formula  case  functional  zero-point correction to the activation barrier [eV]
hydrogen-passivated (2×1) reconstruction of the germanium (001) surface, outside the reaction site  reaction PH2* + H* → PH* + H2(g) (elimination from an adsorbed fragment; the group's H leaves with the other site's H) at the two atoms of one dimer (Ge-PH2 and Ge-H), A = 2.56 nm² per surface cell  r2SCAN+rVV10  -0.12